DFT results

Calculations on the initial uptake of tetrakis(dimethylamido)molybdenum after the inhibitor acetic acid (100 Pa; a full layer wherever it stays) on clean Mo(110) surface versus an a-SiO2 surface with 4.1 OH groups per nm² (P_prec = 10 Pa) with transition-state theory on rev-vdW-DF2//r2SCAN+rVV10 (no better than guessing on published processes) (remark: this method missed its lab check on sticking probabilities; first steps on ideal surfaces, not a film's selectivity; one patch of a glass that a learned potential made; the limits are for a further step that takes 1 s or no time; the slab has a lower form; this approach missed its lab check on selectivity; uptake on SiO2 is rough) yield a lower estimate of log10 of the relative uptake rate, Mo(110) vs. SiO2, at T = 150 °C of -0.1 and an upper bound for the uptake rate on Mo(110) relative to that on SiO2, as log10, at 150 °C of 3.6.